First-principles data

formula, space group, theory, colour parameter L*, a* value, b* coordinate in CIELAB colour space, C*_ab
AlCu3Y2, No. 194, r2SCAN, 81, 2, -1, 2
Al2CoHf, No. 63, r2SCAN, 78, 1, 2, 2
Ca2Cu2Ga, Immm, r2SCAN, 85, -2, 7, 7
Ag5Mg, No. 38, r2SCAN, 96, -1, 5, 5
Ni5ZnGa4, P4/mmm, r2SCAN, 71, -1, 1, 2
ZnNbTi2N, No. 123, r2SCAN, 79, 1, 0.00, 1
Zn2IrHf3, No. 164, r2SCAN, 78, 0.00, 5, 5
LaHfPd4Al2, P-6m2, r2SCAN, 67, 9, -6, 11
NiCuS2, No. 122, r2SCAN, 83, -2, 38, 38
CoSr2N, No. 123, r2SCAN+rVV10, 71, -5, -2, 5
AgRhMg, No. 156, r2SCAN, 79, -1, 3, 4
Au3Cu12Ni, No. 123, r2SCAN, 85, 0.00, 8, 8